{"formula": "alpha-Al₂O₃", "case": "Coᵢ center, spin magnetic moments of 1 and 0 μB in charge states 0 and -1, respectively", "xc": "HISS", "remark": "one charge is never the lowest (negative U); a lower electronic state was found; one vibration describes it poorly; such barriers missed their lab check, and real ones can be far lower", "classical electron-capture energy barrier from the crossing of the configuration-coordinate curves, initial charge 0 [eV]": 0.40, "Marcus barrier for electron capture in charge state 0 [eV]": 0.09}
{"formula": "amorphous SiO2 with 4.1 OH per nm²", "case": "reaction Mo(PhEt)2 → Mo(PhEt)* + PhEt (Mo(PhEt)2 = bis(ethylbenzene)molybdenum), 1.45 nm² cell", "xc": "HSE06-D3(BJ)//r2SCAN+rVV10", "remark": "not checked against measurements; one patch of a glass that a learned potential made; the slab has a lower form", "ΔE_rxn (separated reactants → separated products) [eV]": 1.51}
{"formula": "isolated Ru adatom on a pseudomorphic Rh monolayer on Ir(111)", "xc": "transition-state theory on RPBE with r2SCAN+rVV10's prefactor", "remark": "not checked against measurements; the added element's arrangement is assumed", "single-path hopping rate in the most favorable direction at 25 °C [s⁻¹]": 8.6e+08, "single-path hopping rate in the most favorable direction at 100 °C [s⁻¹]": 4.1e+09, "single-path hopping rate in the most favorable direction at 250 °C [s⁻¹]": 2.4e+10, "single-path hopping rate in the most favorable direction at 400 °C [s⁻¹]": 6.4e+10}
{"formula": "gaseous Bi(NMe2)3", "case": "name: tris(dimethylamido)bismuth", "xc": "binary-encounter-Bethe (BEB) theory on Hartree-Fock orbitals with an ωB97M-V threshold", "remark": "not checked against measurements", "peak electron-impact TICS [Å²]": 28.6, "electron energy E_max at peak ionization cross section [eV]": 72}
{"formula": "non-crystalline TiO₂ with 4.1 surface OH groups per square nanometer", "case": "reaction Mo(PhEt)2 → Mo(PhEt)* + PhEt (Mo(PhEt)2 = bis(ethylbenzene)molybdenum), supercell area of 1.46 nm²", "xc": "r2SCAN+rVV10", "remark": "one patch of a glass that a learned potential made", "final-state (FS) bond length of the new Mo–O bond [angstrom]": 2.18}
{"formula": "bare Mo(110)", "case": "MoCl5 adsorbed on a full inhibitor layer of benzenethiol (bound by PhSH → C6H5* + S* + ½ H2; 2.0 per nm²), less one molecule per cell,, 1.54 nm² cell", "xc": "r2SCAN+rVV10", "remark": "not checked against measurements", "energy of molecular adsorption, with negative values meaning bound [eV]": -6.84}
{"formula": "2H-WS2 (P63/mmc) with Cl on 1.56% of the S sites (5.7×10²⁰ cm⁻³)", "case": "bulk layered crystal, periodic array of neutral dopants, at the undoped r2SCAN+rVV10 lattice", "xc": "r2SCAN+rVV10", "remark": "not checked against measurements; rough, as the carriers share unlike valleys", "average linear lattice strain if the cell were allowed to relax [%]": -0.045, "fractional change in the c lattice constant if the supercell were relaxed [%]": -0.066, "strain ⊥ c expected on cell optimisation [%]": -0.034, "dopant lattice expansion coefficient β = (Δa/a)/N [Å^3]": -0.78, "computed strain-only band gap change ΔEg on doping [eV]": -0.003}
{"formula": "Al3Zr", "sg": "I4/mmm", "case": "interstitial O, D023 structure", "xc": "RPBE + defect scattering theory", "remark": "not checked against measurements", "average residual resistivity per at.% over crystal directions, dilute limit [μΩ cm per at.%]": 37.6}
{"formula": "hydroxylated MgO(111) (13.1 bridging OH/nm²) after OH → Cl exchange at 3.3 sites per nm²", "case": "reaction OH(surface) + HCl(g) → Cl(surface) + H2O(g), cell area 0.92 nm²", "xc": "RPBE//r2SCAN+rVV10", "remark": "not checked against measurements", "integral reaction energy at this coverage, averaged from zero coverage [eV]": -0.10, "mean energy of reaction for raising the coverage from 1.1 per nm² to this value [eV]": -0.01}
{"formula": "gas-phase reaction PtO2 → Pt + O2", "xc": "RPBE//PBE0-D3(BJ)", "remark": "the same calculation in ωB97M-V missed its lab check on main-group barriers", "single-step activation enthalpy at 298 K [kJ/mol]": 382.2}
{"formula": "amorphous InGaZnO4 (cooled at 270 K/ps)", "case": "Ga atom (bonded to 4 O; 3.86 Å from the defect) at interstitial H (charge +1; as a hydroxyl; nearest metals Zn at 2.3 Å, Zn at 2.4 Å, Ga at 2.5 Å, Ga at 2.8 Å and In at 3.2 Å)", "xc": "LAK on r2SCAN geometries", "remark": "such values missed their lab check; a learned potential made the glass", "⁷¹Ga NMR quadrupolar coupling parameter C_Q [MHz]": 11.4}
{"formula": "gas-phase reaction Os(PF3)3 → Os(PF3)2 + PF3", "xc": "PBE0-D3(BJ)", "remark": "a ground state's spin is unsure", "Os-P bond length to the leaving ligand in the reactant [angstrom]": 2.192, "Wiberg-Mayer bond order to the leaving group (total)": 0.92, "compliance-based force constant of the bond that breaks [N/m]": 255, "QTAIM charge of the leaving ligand in the reactant [e]": -0.05, "ΔE_elec for dissociation into unrelaxed fragments [kJ/mol]": 239}
{"formula": "diamond cubic Si", "sg": "Fd-3m", "case": "Au on Si's site next to interstitial H, charge -1, spin 1/2, about C1 symmetry, nucleus: Si with 3 Si at 2.32 to 2.34 Å, 1 H at 2.40 Å and 1 Au at 2.41 Å, 4.08 Å from the atom with the most spin", "xc": "DD-PBE0 on HSE06 geometries", "remark": "rough, as it's sensitive to the k-mesh; the isotropic part lacks core polarization", "A_iso(²⁹Si) [MHz]": 19.2, "²⁹Si anisotropic HFCC A_aniso (A∥ = A_iso + 2A_aniso) [MHz]": 1.16}
{"formula": "P21/c ZrO₂ co-doped with 3.12% Al on the cation sublattice and 1.56% F on the anion sublattice", "case": "relaxed lattice parameters and positions (zero stress), one Zr₃₁AlO₆₃F SQS, no configurational averaging", "xc": "hybrid DFT (HSE06)", "remark": "not checked against measurements", "shortest axis of the pseudocubic unit cell [angstrom]": 5.144, "intermediate pseudocubic lattice constant [angstrom]": 5.177, "longest cell edge in the pseudocubic setting [angstrom]": 5.332}
{"formula": "Bi substituting for Cu at the Σ5 (210)[001] symmetric tilt grain boundary in fcc Cu", "case": "one Bi atom per 0.14 nm² of boundary, pulled along its normal at 0 K with the lateral lattice held, 30-site bicrystal 3.6 Å across at its narrowest with boundaries 12 Å apart", "xc": "DFT (r2SCAN)", "mean lateral stress (at the highest normal stress, tension positive) [GPa]": 6.9, "shear stress on the boundary plane (at the highest normal stress) [GPa]": 0.0}
{"formula": "a-In₂O₃", "case": "O atom (bonded to 3 In; 3.47 Å from the defect) at interstitial H (charge -1; as a hydroxyl; nearest metals In at 2.6 Å, In at 2.7 Å, In at 2.7 Å, In at 2.8 Å and In at 2.9 Å)", "xc": "LAK on r2SCAN geometries", "remark": "such values missed their lab check; a learned potential made the glass; it may ionize in a larger cell; metals trap two of the electrons, and in HSE06 such forms are almost never as stable as charge +1", "¹⁷O quadrupolar coupling constant C_Q [MHz]": 4.66}
{"formula": "gas-phase reaction Se(NMe2)2 → SeH(NMe2) + MeN=CH2", "xc": "ωB97M-V//PBE0-D3(BJ)", "remark": "not checked against measurements", "reaction enthalpy ΔHr at T = 298 K [kJ/mol]": 52.8, "ΔrG (298 K, 1 bar) [kJ/mol]": 0.0, "ΔrG (500 K, 1 bar) [kJ/mol]": -38, "ΔrG (700 K, 1 bar) [kJ/mol]": -74}
{"formula": "SiHCl₃ + N₂H₄ → SiHCl₂NHNH₂ + HCl (gas-phase protonolysis)", "xc": "transition-state theory with Eckart tunneling on CCSD(T)//ωB97X-D3(BJ)", "remark": "the same calculation in ωB97M-V missed its lab check on rates", "log₁₀ of the rate coefficient in cm³ molecule⁻¹ s⁻¹ at 100 °C in the high-pressure limit": -20.6, "log₁₀ of the rate coefficient in cm³ molecule⁻¹ s⁻¹ at 200 °C in the high-pressure limit": -19.3, "log₁₀ of the rate coefficient in cm³ molecule⁻¹ s⁻¹ at 300 °C in the high-pressure limit": -18.4, "log₁₀ of the rate coefficient in cm³ molecule⁻¹ s⁻¹ at 400 °C in the high-pressure limit": -17.8}
{"formula": "reaction Ru(chd)(CO)3* → Ru(CO)3* + chd* on Ru(0001) precovered with 10.1 H per nm²", "case": "1.59 nm² cell, chd: 1,3-cyclohexadiene", "xc": "harmonic transition-state theory on RPBE//rev-vdW-DF2", "remark": "the barrier may be too high, as the path starts above the reactants' lowest state; the search may have missed a lower arrangement of the layer; only an estimate, as no saddle converged; may be too fast, as any rise to the separated fragments isn't counted", "base-10 logarithm of the forward reaction rate constant in s⁻¹ at 200 °C": -4.2, "base-10 logarithm of the forward reaction rate constant in s⁻¹ at 300 °C": -1.0, "base-10 logarithm of the forward reaction rate constant in s⁻¹ at 400 °C": 1.3, "log10 of the probability of reaction per impinging gas molecule at 300 °C, provided the layer does not block it": -17.6}
{"formula": "first transition state in the aqueous cleavage of the Zr-O bond of Zr(OH)3-OSi(OH)3 (a cluster model of a silicate of Zr) by HF", "case": "3 further explicit waters, etchant at 1 mol/L, a path on which the metal first binds the new group; at this point: Zr-F forms", "xc": "ωB97M-V/SMD//B3LYP-D4", "Wiberg bond index of the Zr–O bond to the leaving group": 0.69, "intrinsic atomic orbital (IAO) charge on the Zr center [e]": 1.75, "q_IAO(leaving O) [e]": -0.98, "WBI(Zr–F, forming)": 0.09}
{"formula": "brookite SnO2", "case": "stress-free", "xc": "DFT (PBEsol)", "remark": "the same calculation in r2SCAN+rVV10 missed its lab check; the brookite cell's phonons weren't tested", "E − E_rutile [meV per formula unit]": 169.2}
{"formula": "bare RuAl(110)", "case": "Br atom (bonded to 2 Ru of the surface; one of 2 alike) of reacted Br2 (split into 2 × Br (on Ru)), coverage 1.00 per nm²", "xc": "r2SCAN+rVV10", "remark": "other products may be lower", "minimum Br–Ru bond distance to the substrate [angstrom]": 2.54, "maximum bond length r_max(Br–Ru_surf) [angstrom]": 2.55, "height relative to the topmost heavy atom of the surface before adsorption [angstrom]": 2.1}
{"formula": "a 5-atom Pd cluster on bare GaN(10-10)", "case": "unreacted with the surface", "xc": "DFT (PBEsol)", "remark": "the same calculation in r2SCAN+rVV10 missed its lab check", "energy of the heaped or upright form less the flat-lying form [eV]": -0.17}
{"formula": "oxygen vacancy in amorphous gallium–zinc oxide (Ga:Zn atomic ratio 2:1)", "case": "simulation cell of 168 atoms, sample ID 4, Fermi level at the conduction band bottom, energies vs. ½O₂", "xc": "DD-PBE0", "remark": "a learned potential made the glass; not checked against measurements", "E_form,min + E_mig (long-range), charge +2 [eV]": 6.20}